Calculated properties

[HSE06 on r2SCAN geometries] amorphous InGaZnO4, O atom (bonded to 3 In and 1 Zn; 2.91 Å from the defect) at interstitial H (charge -1; as a hydroxyl; nearest metals In at 2.5 Å, In at 2.5 Å, In at 2.6 Å, Zn at 2.9 Å and Ga at 3.1 Å) (remark: such values missed their lab check; a learned potential made the glass; metals trap two of the electrons, and in HSE06 such forms are almost never as stable as charge +1; includes a lasting rearrangement of the glass): C_Q(¹⁷O) = 2.55 MHz
[r2SCAN+rVV10//rev-vdW-DF2] CH3C(CH3)NCHC adsorbate on NiSi2(111), Si-terminated (remark: the same calculation in rev-vdW-DF2 missed its lab check): formation energy w.r.t. CH4(g) + NH3(g) + H2(g) = 6.46 eV
[RPBE//r2SCAN+rVV10] OH-terminated α-cristobalite SiO2(101), 4.9 single SiOH/nm², reaction O-Hf(MeCp)2(OMe)* + H2O → O-Hf(MeCp)2(OH)* + MeOH (co-reactant's ligand exchange; following O-H* + Hf(MeCp)2Me(OMe) → O-Hf(MeCp)2(OMe)* + CH4; the grafted Hf is bonded to one O of the surface), 1.63 nm² supercell (remark: r2SCAN+rVV10 missed its lab check on barriers; a higher saddle may lie on the way): transition-state energy relative to the adsorbed state = 1.65 eV, energy of the transition state above the separated reactants = 1.28 eV, energy barrier of the reverse surface reaction, from adsorbed products = 0.94 eV
[r2SCAN+rVV10] Si(001)-(2×1) with SB steps lacking rebonded edge atoms and H passivation away from the reaction site, reaction PH2* + H* → PH* + H2(g) (elimination from an adsorbed fragment; the group's H leaves with the other site's H, and its P atom bonds to that site) at two neighbouring atoms of a step's edge (Si-PH2 and Si-H), 4.73 nm² supercell: ZPVE correction to the activation barrier = -0.11 eV, ΔZPE of reaction (to separated products) = -0.15 eV
[PBEsol at r2SCAN's lattice] monoclinic hafnium oxide, C–S defect pair (C_O–S_O), charge +1, at a 3-fold site of O, C1 symmetry, local vibrational mode: the only one, shared by the defect's C and S (remark: its lab check passed, but had no case like this; may lie within the host's longitudinal optical band): vibrational frequency in the harmonic approximation = 861 cm-1
[HSE06 (partly with r2SCAN force constants) + T-matrix and Boltzmann transport] ZB indium arsenide, S incorporated on the As sublattice (S_As), defect charge +1, concentration 1e20 cm⁻³, carrier-phonon scattering not included (remark: the same calculation in r2SCAN missed its lab check on dopants that give free carriers; the defect's scattering is probably a little low): lattice thermal conductivity suppression (1 − κL/κL,0) at 300 K = 15 %, 1/κ_defective − 1/κ_pristine at 300 K = 6.7 m K/kW
[r2SCAN-D4//ωB97X-D3(BJ)] gas-phase ion-pair dissociation e⁻ + InHCl → InH⁺ + Cl⁻ + e⁻ (remark: not checked against measurements): thermochemical threshold Eth(0 K) = 7.24 eV
[HSE06 on r2SCAN+rVV10 geometries] layered hexagonal (held flat) GaN with Y on 8.33% of the cation sites, clamped to the wurtzite phase's (0001) plane at -2% biaxial strain, one quasi-random Ga44Y4N48 cell (remark: this method missed its lab check): theoretical band-gap energy (counting any defect levels) = 3.05 eV
[LAK on r2SCAN geometries] indium zinc oxide (amorphous, 1 In per 3 Zn), O atom (bonded to 2 In and 2 Zn; 2.82 Å from the defect) at an O vacancy (charge +2; the missing O was bonded to 2 In and 2 Zn; nearest metals Zn at 1.8 Å, Zn at 2.4 Å, In at 2.6 Å, Zn at 2.6 Å and In at 2.7 Å) (remark: such values missed their lab check; a learned potential made the glass): C_Q(¹⁷O) = 4.77 MHz
[HSE06 hybrid DFT] alpha-alumina (R-3c), P incorporated on the O sublattice (P_O), charge 0, spin 1/2, about C2 symmetry, nucleus: Al with 5 O at 1.78 to 2.12 Å and 1 P at 2.12 Å, 2.12 Å from the atom with the most spin, mean of 2 alike (remark: the isotropic part lacks core polarization): principal ²⁷Al hyperfine coupling of smallest magnitude = -20.6 MHz, intermediate-magnitude principal component of A(²⁷Al) = -23.2 MHz, principal ²⁷Al hyperfine coupling of largest magnitude = -24.2 MHz
[PBE0-D3(BJ)/SMD//B3LYP-D4] aqueous-phase oxidation of Ge(SiH3)(OH)2-SiH3 (a model cluster for SiGe) with H2O2 at the Ge-Si bond, 1 further explicit water, etchant at 1 mol/L, multistep oxidation (remark: this method missed its lab check): Gibbs free energy of association of the separated reactants into the reactant complex at 25 °C = 16.4 kJ/mol, Gibbs energy change at 25 °C on going from the separated reactants to transition state 1 (Si-O formation accompanied by 2 H transfers) = 83.7 kJ/mol, Gibbs energy at 25 °C of intermediate 1 (bond not yet cleaved) with respect to the infinitely separated reactants = 89.1 kJ/mol, ΔG‡(TS2) with respect to the separated reactants for Ge–Si bond scission at 25 °C = 100.9 kJ/mol, ΔG(separated reactants → intermediate 2) at 25 °C (bond cleavage with no replacement) = 46.9 kJ/mol, Gibbs energy of the third transition state relative to the separated reactants (Ge-O forms, O-O breaks and 2 H transfers, 25 °C) = 82.6 kJ/mol
[harmonic transition-state theory on rev-vdW-DF2] scission of surface-bound CNH2 into surface-bound NH2 and a carbon adatom on Ru(10-11) (remark: this method missed its lab check on barriers): log10(kf/s⁻¹) at 200 °C = 2.0, log10(kf/s⁻¹) at 300 °C = 4.0, log10(kf/s⁻¹) at 400 °C = 5.5, log10(k_rev/s⁻¹) at 300 °C, per site at unit coverages = -2.6
[rev-vdW-DF2] gaseous Cu2C10H18O4, the dimer of Cu(O2CtBu), from the crystal with space group P-1, 10 formula units per primitive cell: magnitude of the molecular dipole = 0.01 D
[HSE06 hybrid DFT] tin on gallium's site with extra hydrogen near the interface of amorphous SiO2 on amorphous InGaZnO4, model 2, 6.3 Å from interface 1 on the amorphous InGaZnO4 side (remark: one site in one model; binding against interstitial H probably comes from the glass's unlike sites, not an attraction; not checked against measurements): EB, positive when bound, relative to interstitial H 5.0 Å deep in amorphous InGaZnO4, EF at the centre of the amorphous InGaZnO4 gap = 0.56 eV
[LDA on PBEsol geometries] iridium (Ir) (Fm-3m), nitrogen atoms inserted at random interstitial positions, 2.9 defects per 100 lattice sites: N(EF) = 0.90 states/(eV atom)
[DFT-LDA] rutile-type TiO2 with 2 substitutional Lu on the Ti sublattice and 1 vacancy on the O sublattice per 12-formula-unit cell, lowest-energy configuration found, zero stress, space group Pm, axes of the ideal rutile cell with a ≤ b (remark: not checked against measurements; the rutile cell can't hold a distortion that may lower it): unit cell parameter a = 4.614 Å, lattice parameter b = 4.614 Å, lattice parameter c = 3.027 Å, formula-unit volume = 32.18 Å³, largest departure of a unit-cell angle from 90° = 3.2 deg
[ωB97M-V/SMD//B3LYP-D4 with 12 explicit outer waters] [Pt(NH2OH)(H2O)3]2+ cation in aqueous media, square planar, singlet, ligand bound by 1 amine N, protonated at O on N; ligand, in any protonation state: hydroxylamine: total IAO charge on the outer water molecules = 0.66 e
[r2SCAN+rVV10 on rescaled rev-vdW-DF2 geometries] one Al atom filling a single Si vacancy 2.6 Å beneath the Si/Ti-terminated (0001) facet of Ti5Si3 (remark: the same calculation in rev-vdW-DF2 missed its lab check on pure metals; the slab may have a lower magnetic state): formation energy of substitutional Al on the Si site (referenced to the elemental solids) = 1.28 eV, seg. energy (ref. like site at depth 5.1 Å, negative favors this site) = -0.09 eV
[LAK on r2SCAN geometries] β-Ga2O3:Si (C2/m, [Si] = 6.3×10²⁰ cm⁻³, on 1.67% of Ga sites), ordered array of neutral impurities, 4 nearest-neighbor O, pure host's r2SCAN lattice, spin-orbit coupling neglected (remark: the same calculation in HSE06 missed its lab check): a-axis optical effective mass of the pure host with the Fermi level rigidly shifted to give the same electron density = 0.400 m_e, m*_opt along b (rigid-band model of the undoped host at the same electron density) = 0.393 m_e, rigid-band optical effective mass of the undoped host along c* at the same electron density = 0.386 m_e
[transition-state theory on optB88-vdW//r2SCAN+rVV10] bare Cu(111) slab, reaction [CH3S]* + Ru(tmm)(CO)3 → [CH3S]Ru(tmm)(CO)2* + CO (Ru(tmm)(CO)3 = tricarbonyl(trimethylenemethane)ruthenium) at a full inhibitor layer of methanethiol (bound by MeSH → CH3S* + ½ H2; 6.1 per nm²), less one molecule per cell,, 10 Pa gas pressure, 1.48 nm² cell (remark: not checked against measurements; an unconfirmed saddle; the separated products may be too high; with estimated vibrations): log10 of the net rate per site in s⁻¹ at 150 °C, ignoring competing reactions = -11.3, log10 of the net rate per site in s⁻¹ at 250 °C, ignoring competing reactions = -9.3, log10 of the net rate per site in s⁻¹ at 350 °C, ignoring competing reactions = -7.9
[B2GP-PLYP-D3(BJ)//ωB97X-D3(BJ)] O⁻ production by DEA to gas-phase RuO4 with RuO3 as the neutral fragment (remark: not checked against measurements): thermochemical threshold Eth(0 K) = 3.07 eV
[r2SCAN + T-matrix and Boltzmann transport] 3C-silicon carbide (F-43m), Ti interstitial (Ti_i), defect charge +4, concentration 1e20 cm⁻³, carrier-phonon scattering not included (remark: this method missed its lab check on dopants that give free carriers; the defect's scattering is probably a little low): avg. phonon-defect scattering rate (ΔIFC only, f = 2 THz) = 0.14 ns⁻¹, avg. phonon-defect scattering rate (ΔIFC only, f = 3 THz) = 0.82 ns⁻¹, avg. phonon-defect scattering rate (ΔIFC only, f = 4 THz) = 3.1 ns⁻¹, avg. phonon-defect scattering rate (ΔIFC only, f = 6 THz) = 23 ns⁻¹, avg. phonon-defect scattering rate (ΔIFC only, f = 8 THz) = 180 ns⁻¹, avg. phonon-defect scattering rate (ΔIFC only, f = 12 THz) = 220 ns⁻¹
[PBE0-D3(BJ)//ωB97X-D3(BJ)] gaseous NbO(OH)3, name: trihydroxooxoniobium (remark: not checked against measurements): vertical ionisation energy (VIE) = 11.35 eV, IE_ad = 10.19 eV, adiabatic electron affinity (AEA) = 0.15 eV, vertical photodetachment energy of the anion = 1.33 eV
[r2SCAN-D4//ωB97X-D3(BJ)] gas-phase ion-pair formation e⁻ + MoO2Cl(NEt2) → MoO2Cl⁻ + NEt2⁺ (rearranged) + e⁻ (remark: not checked against measurements; a ground state's spin is unsure): thermochemical threshold Eth(0 K) = 6.56 eV
[DFT (PBEsol)] isolated Co adatom on the bare GaN(10-10) surface, adsorbed without reacting with the surface (remark: the same calculation in r2SCAN+rVV10 missed its lab check): energy gain on adsorption of an isolated atom, E(slab) + E(free atom) − E(adatom/slab) = 2.83 eV
[RPBE//r2SCAN+rVV10] 2×1-reconstructed Si0.5Ge0.5(100) surface, one F per dimer atom, etch step (*Ge)2(*GeF)SiF + HF(g) → (*Ge)2SiF2 + *GeHF (HF breaking the Si-Ge dimer bond), starting geometry around one Si atom: Si-F bond of 1.59 Å, Si-Ge bonds of 2.38, 2.39 and 2.46 Å, in a cell of 1.22 nm² (remark: not checked against measurements; one random arrangement of the alloy): adsorption energy of the reactant in the initial state, negative when bound = 0.00 eV, E(product) − E(separated reactants) = -0.92 eV
[r2SCAN meta-GGA] Al-doped polar orthorhombic HfO2 (Pca2₁) with Al on 12.5% of cation sites and charge-compensating vacancies on 3.12% of O sites, unstressed, disorder represented by a single Hf28Al4O62 quasirandom cell (remark: a more distorted form of the stress-free polar phase is lower): mean static relative permittivity at constant strain = 24.0, εaa(0) at fixed strain, a being the long axis = 19.0, constant-strain static dielectric constant, b-axis component = 24.3, static dielectric constant parallel to the polarization axis c at constant strain = 28.8
[RPBE//rev-vdW-DF2] dissociation of adsorbed CH3CN into adsorbed CH2CN and H on Mo(110): transition-state energy relative to the adsorbed reactant = 1.05 eV, transition-state energy relative to the gas-phase reactant = -1.20 eV
[ωB97M-V//r2SCAN+rVV10] NbCl5/anatase TiO2(101) adsorption system with a bare substrate, 0.86 intact molecules per nm² (remark: not checked against measurements; at best metastable, as a reacted form is lower in r2SCAN+rVV10): adsorption energy E_ads (negative = exothermic) = -2.16 eV
[LAK on r2SCAN geometries] gallium zinc oxide (amorphous, 2 Ga per 1 Zn), Ga atom (neighbours O at 1.82, 1.84 and 1.88 Å; nearest metal Ga at 2.80 Å; 1.48 Å from the defect) at an O vacancy (charge +1; the missing O was bonded to 3 Ga; nearest metals Ga at 1.5 Å, Ga at 2.0 Å, Ga at 2.9 Å, Zn at 3.4 Å and Ga at 3.5 Å) (remark: not checked against measurements; a learned potential made the glass; the isotropic part lacks core polarization; this form is never the stable one in HSE06): ⁶⁹Ga isotropic hyperfine coupling constant = 935 MHz, principal hyperfine parameter Aii(⁶⁹Ga), smallest by absolute value = 874 MHz, ⁶⁹Ga HFC tensor principal value of intermediate magnitude = 878 MHz, principal ⁶⁹Ga HFCC (largest in magnitude) = 1054 MHz
[ωB97X-D3(BJ)] gaseous ZrEtCl2⁺, singlet, cation of: dichloro(ethyl)zirconium: Hirshfeld charge q(Zr) = 0.94 e, ethyl group Hirshfeld charge q(Et) = 0.20 e, Hirshfeld charge on each Cl atom = -0.07 e
[rev-vdW-DF2//r2SCAN+rVV10] amorphous Ta2O5 with 4.7 OH per nm², reaction Ru(tmm)(CO)3 → Ru(tmm)(CO)2* + CO (Ru(tmm)(CO)3 = tricarbonyl(trimethylenemethane)ruthenium) at a full inhibitor layer of butanethiol (bound by BuSH + OH* → C4H9S* + H2O; 3.1 per nm²), 1.27 nm² cell (remark: not checked against measurements; from a constrained structure, not a true saddle; one patch of a glass that a learned potential made; the slab has a lower form): saddle-point energy relative to the isolated reactants = 1.20 eV, ΔE‡ (from the adsorbed state) = 1.76 eV, ΔETS = ETS(with inhibitor) − ETS(without inhibitor), best site on each surface = 0.32 eV